electron-impact cracking of PHBr2 gas to PHBr⁺ + Br + 2e⁻ was studied in r²SCAN-D4//ωB97X-D3(BJ) (remark: not checked against measurements), where its Eth (thermochemical, 0 K) equals 11.76 eV.
electron-impact cracking of Ru(CO)4(NH3) gas to Ru(CO)3(NH3)⁺ + CO + 2e⁻ was studied in PBE0-D3(BJ)//ωB97X-D3(BJ) (remark: not checked against measurements), where its Eth (thermochemical, 0 K) equals 8.02 eV.